DFT results

Ge₂Pb₃ZnO₆ (space group P4mm); rVV10; formation energy from the elements: -1.17 eV per atom
TiMo2AlC2 (space group P63/mmc); DFT (PBEsol); formation energy from the elements: -0.54 eV per atom
La-Ni-Rh-Sn compound LaNiRhSn₂ (space group P4/nmm); DFT (LDA) (remark: doubtful: it includes the strain energy of another functional's geometry); formation energy from the elements: -0.70 eV per atom
gallium aluminum selenide (GaAlSe₂) (space group I4/mcm); SCAN+rVV10; formation energy from the elements: -0.64 eV per atom
lead cadmium telluride (Pb₂CdTe₃) (space group I4/mmm); hybrid DFT (HSE06); formation energy from the elements: -0.42 eV per atom
V6CuCo (space group Pm-3); DFT (r2SCAN); formation energy from the elements: -0.06 eV per atom
Ta3Mn8Mg (space group P3m1); GAM (remark: doubtful: it includes the strain energy of another functional's geometry); formation energy from the elements: 0.22 eV per atom
Sc-Zr-Ni compound Sc₃ZrNi₂ (space group P4/mmm); AM05 (remark: doubtful: it includes the strain energy of another functional's geometry); formation energy from the elements: -0.29 eV per atom
Lu₂SSe₂ (space group Immm); WC; formation energy from the elements: -1.94 eV per atom
antiperovskite Ti₃InN; DFT (LDA) (remark: doubtful: it includes the strain energy of another functional's geometry); formation energy from the elements: -1.18 eV per atom
Ca-Pt-Zn compound Ca₂Pt₂Zn (space group Immm); DFT (LDA) (remark: doubtful: it includes the strain energy of another functional's geometry); formation energy from the elements: -0.85 eV per atom
Mg2Zn3SSe4 (space group R3m); r²SCAN+D3(BJ) (remark: doubtful: it includes the strain energy of another functional's geometry); formation energy from the elements: -1.11 eV per atom
Fe3GaTl2 (space group P4/mmm); DFT (PBEsol); formation energy from the elements: 0.41 eV per atom
Hf3TaS5Te3 (space group P3m1); DFT (LDA) (remark: doubtful: it includes the strain energy of another functional's geometry); formation energy from the elements: -1.21 eV per atom
chromium titanium tantalum nitride (Cr₂TiTaN₄) (space group Cm); vdW-DF-cx (remark: doubtful: it includes the strain energy of another functional's geometry); formation energy from the elements: -1.28 eV per atom
Ca₂Au₂AsSb (space group P3m1); TM (remark: doubtful: it includes the strain energy of another functional's geometry); formation energy from the elements: -0.78 eV per atom
Ti-Fe compound Ti₂Fe (space group I4/mmm); PET-OMat-S (machine-learned potential); formation energy from the elements: -0.25 eV per atom
Sn₂Ge₅Si (space group Pmm2); PET-OMat-S (machine-learned potential); formation energy from the elements: 0.06 eV per atom
Y-Lu-Au-In compound YLuAu₂In₄ (space group Amm2); MACE-MPA-0 (machine-learned potential); formation energy from the elements: -0.49 eV per atom
tungsten oxide tetrafluoride (space group C2/c); rev-vdW-DF2 (remark: doubtful: it includes the strain energy of another functional's geometry); formation energy from the elements: -2.58 eV per atom; vs lab value: WOF4 (C2/m): formation enthalpy -1407 kJ/mol (298 K)
InAl3N3P (space group Cm); WC; formation energy from the elements: -0.75 eV per atom
SnNi4S4 (space group I-42m); hybrid DFT (HSE06); formation energy from the elements: -0.08 eV per atom
strontium scandate (space group Ama2); DFT (PBEsol) (remark: doubtful: two programs disagree under PBEsol); formation energy from the elements: -3.21 eV per atom
Hf₄CN (space group I4₁md); DFT (LDA) (remark: doubtful: it includes the strain energy of another functional's geometry); formation energy from the elements: -1.18 eV per atom